| Formula | Case | Functional | Remark | Xe 3d5/2 BE (vs. E_vac of the adsorbate-free surface, one-point calibration to experiment) [eV] |
|---|---|---|---|---|
| amorphous HfO₂ bearing 6.7 OH groups per square nanometer | Xe atom (no bond to the surface) of reacted XeF2 (split into Xe (with no bond to the surface) and 2 × F (on Hf)), coverage = 0.84/nm2 | PBEsol ΔSCF on r2SCAN+rVV10 geometries | its lab check passed, but had no case like this; one small patch, and a learned potential made the glass; other products may be lower | 674.58 |